| compound | system | functional | remark | computed Ē(lowest majority-spin V d gap level) − E_VBM [eV] | computed bottom of the lowest majority-spin V d level in the gap (above the valence band edge) [eV] | computed upper bound of the lowest majority-spin V d level within the band gap, measured from the VBM [eV] | filling of the lowest majority-spin V d level in the gap [%] | share on V of the lowest majority-spin V d level in the gap [%] |
|---|---|---|---|---|---|---|---|---|
| HfS2 in space group P-3m1 doped to 1.7×10²¹ cm⁻³ with V on the Hf sublattice (11.1% of sites) | ordered uncharged dopants in a bulk layered crystal, r2SCAN+rVV10-optimized lattice of the undoped material, spin-orbit effects ignored | TASK on r²SCAN+rVV10 geometries | not checked against measurements | 0.15 | 0.03 | 0.29 | 51 | 72 |